With r2SCAN-D4/SMD//B3LYP-D4, we obtain for the aqueous cleavage of the Si-O bond of Si(OSiH3)F2-OSiH3 (a cluster model of SiO2) by F⁻ (2 further explicit waters, etchant at 1 mol/L, an alternative to the lowest path found, associative path) (remark: this method missed its lab check; rough, as a constrained structure stands in for a saddle) a largest free energy barrier at 25 °C measured from the reactants or any preceding minimum of 52.0 kJ mol⁻¹. With LC-ωPBE-D3(BJ)/SMD//B3LYP-D4, we obtain for the rupture of the Si–N bond of Si(NHSiH3)F2-NHSiH3 (a molecular model of silicon nitride) by the HF2⁻ anion together with the NH4⁺ cation in water (3 additional explicit water molecules, 1 M preassociated etchant, associative pathway) (remark: this method missed its lab check; ωB97M-V's Si-N barriers are far below those from measured etch rates) a largest free energy barrier at 25 °C measured from the reactants or any preceding minimum of 37.8 kJ mol⁻¹ and a log10 of the Eyring rate constant per bond (s⁻¹) at 25 °C and 1 M preassociated etchant of 6.2. Calculations on the aqueous oxidation of the Si-Si bond of Si(OH)3-SiH2SiH3 (a cluster model of silicon) by H2O2 (3 further explicit waters, etchant at 1 mol/L, multistep oxidation) with ωB97M-V/SMD//B3LYP-D4 (remark: this method missed its lab check) yield a largest free energy barrier at 25 °C measured from the reactants or any preceding minimum of 107.4 kJ mol⁻¹, a log10(k_Eyring/s⁻¹) per bond at 25 °C with 1 mol/L etchant of -6.0 and a log_10 of the per-bond second-order Eyring rate constant (M⁻¹ s⁻¹) at 25 °C in the dilute limit of -6.0. With r2SCAN-D4/SMD//B3LYP-D4, we obtain for the aqueous cleavage of the Si-O bond of Si(OH)3-OSi(OH)2F (a cluster model of SiO2) by F⁻ (3 further explicit waters, etchant at 1 mol/L, associative path) (remark: this method missed its lab check) a largest free energy barrier at 25 °C measured from the reactants or any preceding minimum of 53.2 kJ mol⁻¹ and a log10(k_Eyring/s⁻¹) per bond at 25 °C with 1 mol/L etchant of 3.5. Calculations on H3PO4 attack on the phosphosilicate glass (PSG) model cluster PO(OH)2-OPO(OH)2 in water with rupture of the P–O bond (associative pathway, 3 additional explicit waters, etchant concentration 1 mol/L) with PBE0-D3(BJ)/SMD//B3LYP-D4 (remark: this method missed its lab check) yield a largest free energy barrier at 25 °C measured from the reactants or any preceding minimum of 113.1 kJ mol⁻¹ and a log10(k_Eyring/s⁻¹) per bond at 25 °C with 1 mol/L etchant of -7.0. With DLPNO-CCSD(T)/CBS//B3LYP-D4 plus ωB97M-V/SMD solvation, we obtain for the H3O⁺-promoted hydrolysis of the Si–N bond of the Si3N4 model cluster SiF3-NHSiH3 in water (no explicit water beyond the model, etchant concentration 1 mol·L⁻¹, associative mechanism) (remark: this method missed its lab check; with so few waters the barrier may be far off; ωB97M-V's Si-N barriers are far below those from measured etch rates) a largest free energy barrier at 25 °C measured from the reactants or any preceding minimum of 91.4 kJ mol⁻¹ and a log10(k_Eyring/s⁻¹) per bond at 25 °C with 1 mol/L etchant of -3.2. With r2SCAN-D4/SMD//B3LYP-D4, we obtain for H2O2-driven scission of the Hf–O bond of Hf(OH)3–OY(OH)2(H2O), a cluster model of doped or mixed HfO2, in aqueous solution without O–O scission (extra explicit H2O: 3, etchant: 1 mol/L, path: alternative to lowest found, mechanism: metal binds incoming group first) (remark: this method missed its lab check; the metal has fewer neighbors than in many solids, so may react far more easily than its film; the metal may hold too few waters; ωB97M-V's barriers on metals are below measured ones; forms with a further bridge, which can be much lower, were left out) a largest free energy barrier at 25 °C measured from the reactants or any preceding minimum of 59.9 kJ mol⁻¹. With ωB97M-V/SMD//B3LYP-D4, we obtain for the aqueous cleavage of the Sn-O bond of Sn(OH)3-OSn(OH)3 (a cluster model of SnO2) by HF (6 further explicit waters, etchant at 1 mol/L, an alternative to the lowest path found, a path on which the metal first binds the new group) (remark: this method missed its lab check; the metal has fewer neighbors than in many solids, so may react far more easily than its film; the metal may hold too few waters; ωB97M-V's barriers on metals are below measured ones; forms with a further bridge, which can be much lower, were left out) a largest free energy barrier at 25 °C measured from the reactants or any preceding minimum of 58.2 kJ mol⁻¹.